amorphous 61TiO2·39HfO2 by r²SCAN with HSE06's shift (remark: a learned potential made the glass) -> calculated Tauc optical gap 4.11 eV, refractive index n at λ = 633 nm 2.306
amorphous Si0.46Sr0.27Zr0.2Al0.07O0.83N0.577 by r²SCAN with HSE06's shift (remark: a learned potential made the glass) -> calculated Tauc optical gap 3.85 eV, refractive index n at λ = 633 nm 1.944
amorphous 44.9Ta2O5·55.1GeO2 by r²SCAN with HSE06's shift (remark: a learned potential made the glass) -> calculated Tauc optical gap 4.95 eV, refractive index n at λ = 633 nm 1.933
amorphous 75HfO2·15Ta2O5·10Nb2O5 by r²SCAN with HSE06's shift (remark: a learned potential made the glass) -> calculated Tauc optical gap 4.48 eV, refractive index n at λ = 633 nm 2.121
amorphous 71.5HfO2·21.2Y2O3·7.3SiO2 by r²SCAN with HSE06's shift (remark: a learned potential made the glass) -> calculated Tauc optical gap 5.54 eV, refractive index n at λ = 633 nm 2.023
amorphous Hf80Ti20 oxide by r²SCAN with HSE06's shift (remark: a learned potential made the glass) -> calculated Tauc optical gap 4.37 eV, refractive index n at λ = 633 nm 2.154
amorphous 23.9Nb2O5·21Al2O3·29TiO2·26.1GeO2 by r²SCAN with HSE06's shift (remark: a learned potential made the glass) -> calculated Tauc optical gap 4.25 eV, refractive index n at λ = 633 nm 2.033
amorphous 46.8Ta2O5·33.3Y2O3·19.8SiO2 by r²SCAN with HSE06's shift (remark: a learned potential made the glass) -> calculated Tauc optical gap 5.02 eV, refractive index n at λ = 633 nm 2.003
amorphous Hf0.58Sr0.23Si0.19O1.615N0.103 by r²SCAN with HSE06's shift (remark: a learned potential made the glass) -> calculated Tauc optical gap 4.67 eV, refractive index n at λ = 633 nm 1.927
amorphous Ta62Sr38 oxide by r²SCAN with HSE06's shift (remark: a learned potential made the glass) -> calculated Tauc optical gap 4.96 eV, refractive index n at λ = 633 nm 1.960
amorphous Ge36Sb18Se46 by r²SCAN with HSE06's shift (remark: a learned potential made the glass; this method failed a lab check: Tauc gap, between like materials) -> calculated Tauc optical gap 0.732 eV
amorphous As49Te40Se11 by r²SCAN with HSE06's shift (remark: a learned potential made the glass; this method failed a lab check: Tauc gap, between like materials) -> calculated Tauc optical gap 0.714 eV